formula	system	theory	remark	reduction in lattice thermal conductivity at 300 K [%]	thermal resistivity increment ΔW (300 K) [m K/kW]
4H-silicon carbide	H interstitial (H_i), 4H host, orientation-averaged, 1×10²⁰ defects per cm³ in charge state +1, scattering by free electrons and holes omitted	PBEsol (partly with r2SCAN force constants) + T-matrix and Boltzmann transport	the same calculation in r2SCAN missed its lab check on dopants that give free carriers; the defect's scattering is probably a little low; rough, as an atom is too loosely held to be harmonic; rough, as it relaxed to another structure than r2SCAN's; that move may be an artifact of one k-point; rough, as its distortion may be an artifact of one k-point	31	1.1